Simulation summary

crystal, symmetry, functional, imaginary dielectric function ε_2 (interband only) at 0.5 eV, imaginary dielectric function ε_2 (interband only) at 0.75 eV, imaginary dielectric function ε_2 (interband only) at 1 eV, imaginary dielectric function ε_2 (interband only) at 1.25 eV, imaginary dielectric function ε_2 (interband only) at 1.5 eV, imaginary dielectric function ε_2 (interband only) at 2 eV
hexagonal Sc2Zn6Sn3, #189, r²SCAN, 10, 28, 36, 40, 52, 40
tetragonal Pd3PtSe4, #84, r²SCAN, 2.2, 7.2, 17, 23, 24, 17